DFT results

Compound; Symmetry; Case; Functional; Remark; Typical Al–Al nearest-neighbor distance [Å]; Typical dNN(Al→Zr) [Å]; Typical Zr–Zr nearest-neighbor distance [Å]
Zr3Al; Pm-3m; anti-site disordering, long-range order parameter 0.00, where 1 is ordered and 0 random; PBEsol; a cell changed shape, which a film might not allow; 2.98; 2.94; 2.99